Computed values

## triclinic Re2STe3 (P-1)
r2SCAN+D3(BJ) results
effective mass of electrons: 1.00 m_e

## MnRhAsO (P4/nmm, tetragonal), neutral interstitial N, relative to the pure elements, supercell of 32 atoms
BEEF-vdW results
remark: doubtful: it includes the strain energy of another functional's geometry
energy of formation: 2.27 eV

## Au3InAl (P21/m), (010) surface, 8.5 Å film
r2SCAN meta-GGA results
surface formation energy: 0.81 J/m²

## MgZn$_2$Se$_2$Te (100) surface (Imm2, orthorhombic), 8.3 Å thick film
HISS results
calculated smallest direct gap: 3.455 eV